r²SCAN + spin-orbit coupling run on Tl3AlCl6 (thallium aluminum chloride) (space group Cmc21) finished: valence spin splitting = 1 meV, conduction spin splitting = 98 meV, conduction spin splitting coefficient α = 0.53 eV Å
r2SCAN run on V-W-Mo compound V4W4Mo5 (space group C2/m) finished: plasma frequency = 6.10 eV, rms Fermi velocity = 6.76 ×10⁵ m/s, resistivity times mean free path = 9.49 ×10⁻¹⁶ Ω m², lowest plasma frequency = 5.94 eV, highest plasma frequency = 6.37 eV, resistivity times mean free path along best axis = 8.59 ×10⁻¹⁶ Ω m²
r2SCAN run on Sc-Rh-Sn compound Sc2RhSn (space group P4/mmm) finished: formation energy = -0.80 eV/atom
r²SCAN+rVV10 run on Sn2PoSe6 (space group C2/m) finished: hole mass (at 10° from the normal to the ab plane) = 0.48 m_e, hole mass (along b) = 0.51 m_e, hole mass (at 10° from a) = 2.6 m_e
r2SCAN run on Y-Sc-Pd-Sn compound YScPd4Sn2 (space group R-3m) finished: calculated band gap = 0.00 eV
r²SCAN+U run on CoTiRuO6 (cobalt titanium ruthenium oxide) (space group P-31c) finished: calculated band gap = 0.00 eV
r2SCAN run on Sc2HfZnN (space group P4/mmm) finished: interband ε2 (0.5 eV) = 1.9, interband ε2 (0.75 eV) = 4.3, interband ε2 (1 eV) = 11, interband ε2 (1.25 eV) = 14, interband ε2 (1.5 eV) = 17, interband ε2 (2 eV) = 16
r2SCAN run on Zr2Ti3Co4 (space group P21/c) finished: volume = 14.9 Å³/atom
r2SCAN run on Ca-Pt-In-Ga compound Ca2Pt2InGa3 (space group Cm) finished: colour CIELAB (L*) = 77, colour CIELAB (a*) = 3, colour CIELAB (b*) = 1, colour CIELAB (C*) = 3
r2SCAN run on La-In-Sn compound La12In3Sn (space group P4/mmm) finished: field gradient Vzz (Sn) = 0.07 ×10²¹ V/m², field gradient's asymmetry (Sn) = 0.00
r2SCAN run on Y4Rh2CuGa (space group P4/mmm) finished: permittivity at 633 nm (ε1) = -1.3, permittivity at 633 nm (ε2) = 8.0
r2SCAN run on RaPbZrTiO6 (space group P4mm) finished: electrons per atom (filled shells, Ti 3d) = 2.0, band centre from the valence band top (filled shells, Ti 3d) = -3.49 eV, electrons per atom (filled shells, O 2p) = 5.0, band centre from the valence band top (filled shells, O 2p) = -2.38 eV
r2SCAN run on Ca2Pd3CuSb4 (calcium palladium copper antimonide) (space group P-4m2) finished: volume = 22.4 Å³/atom
r2SCAN run on Mn-Fe-Zn-Ga compound MnFeZnGa (space group I-4m2) finished: mean Bader charge (Mn) = 0.38 e, mean Bader charge (Fe) = -0.01 e, mean Bader charge (Zn) = -0.15 e, mean Bader charge (Ga) = -0.21 e
r2SCAN run on Y-Zn-Ga compound Y6Zn5Ga (space group Cmmm) finished: mean interband ε2 from 800 to 2500 nm = 14
r2SCAN run on La-Y-In compound LaYIn (space group I4mm) finished: mean Bader charge (La) = 0.60 e, mean Bader charge (Y) = 0.99 e, mean Bader charge (In) = -1.59 e
r2SCAN run on NdYCu2O4 (neodymium yttrium copper oxide) (space group P-3m1) finished: mean Bader charge (Nd) = 2.18 e, mean Bader charge (Y) = 2.25 e, mean Bader charge (Cu) = 0.53 e, mean Bader charge (O) = -1.37 e
r2SCAN run on Yb-Ag-Ga compound YbAgGa2 (space group Pnma) finished: electrons per atom (filled shells, Yb 5d) = 2.0, band centre from the Fermi level (filled shells, Yb 5d) = -3.40 eV, electrons per atom (filled shells, Yb 4f) = 13.7, band centre from the Fermi level (filled shells, Yb 4f) = -0.30 eV, electrons per atom (filled shells, Ag 4d) = 9.7, band centre from the Fermi level (filled shells, Ag 4d) = -5.19 eV
r²SCAN+U run on MgMnAsO6 (space group P-31c) finished: mean Bader charge (Mg) = 1.78 e, mean Bader charge (Mn) = 2.04 e, mean Bader charge (As) = 2.91 e, mean Bader charge (O) = -1.12 e
r2SCAN run on Ca4AgAuN (calcium silver gold nitride) (space group Cmcm) finished: resistivity times mean free path along worst axis = 43.7 ×10⁻¹⁶ Ω m²
r²SCAN+rVV10 run on Rb2K2ZnSb2 (space group R-3m) finished: electron mass (in the ab plane) = 0.28 m_e, electron mass (along c) = 0.24 m_e
r2SCAN run on BaIn2Ge2 (barium indium germanide) (space group Pnma) finished: electrons per atom (filled shells, Ge 4s) = 1.4, band centre from the Fermi level (filled shells, Ge 4s) = -8.70 eV, electrons per atom (filled shells, Ge 4p) = 3.2, band centre from the Fermi level (filled shells, Ge 4p) = -2.81 eV
r2SCAN run on Hf-Zn compound HfZn5 (space group Cmmm) (remark: metallic, and in good metals electrons carry most of the heat) finished: bulk over shear modulus = 1.92, longitudinal sound speed = 4.43 km/s, transverse sound speed = 2.46 km/s, mean sound speed = 2.74 km/s, Debye temperature = 328 K, minimum lattice thermal conductivity = 0.84 W/(m K)
r²SCAN+U run on CaMo5O8 (calcium molybdenum oxide) (space group P21/c) finished: field gradient Vzz (Ca) = 1.06 ×10²¹ V/m², field gradient's asymmetry (Ca) = 0.73, quadrupole coupling size (Ca) = 1.04 MHz, highest NQR line (Ca) = 0.211 MHz
r2SCAN run on Li-Pt-Be compound LiPtBe4 (space group F-43m) finished: colour CIELAB (L*) = 66, colour CIELAB (a*) = 0.00, colour CIELAB (b*) = -5, colour CIELAB (C*) = 5
r²SCAN+rVV10 run on Y4AuTe2Se (space group P2/m) finished: interband ε2 (3 eV) = 5.8, interband ε2 (5 eV) = 7.7
r²SCAN+rVV10 run on C5H6N2O2 (space group Ibam) finished: mean Bader charge (C) = 0.84 e, mean Bader charge (H) = 0.16 e, mean Bader charge (O) = -1.25 e, mean Bader charge (N) = -1.33 e
r2SCAN run on Ni15GaAl4 (space group P4/mmm) finished: formation energy = -0.40 eV/atom
r²SCAN+rVV10 run on Sr4GeP4 (space group P42/nmc) finished: electron effective mass = 0.66 m_e
r²SCAN+rVV10 run on La8As3NS3 (space group R-3m) finished: electrons per atom (filled shells, As 4p) = 3.7, band centre from the Fermi level (filled shells, As 4p) = -2.42 eV, electrons per atom (filled shells, N 2p) = 4.0, band centre from the Fermi level (filled shells, N 2p) = -3.05 eV, electrons per atom (filled shells, S 3p) = 4.5, band centre from the Fermi level (filled shells, S 3p) = -4.42 eV
r2SCAN run on KFeTaS3 (potassium iron tantalum sulfide) (space group P21/m) finished: states at Fermi level with spin-orbit coupling = 0.04 per eV per atom, cohesive energy with spin-orbit coupling = 4.78 eV/atom
r2SCAN run on V-W compound V3W (space group Immm) finished: plasma frequency = 6.46 eV, rms Fermi velocity = 4.16 ×10⁵ m/s, resistivity times mean free path = 5.36 ×10⁻¹⁶ Ω m², lowest plasma frequency = 5.47 eV, highest plasma frequency = 7.34 eV, resistivity times mean free path along best axis = 4.12 ×10⁻¹⁶ Ω m²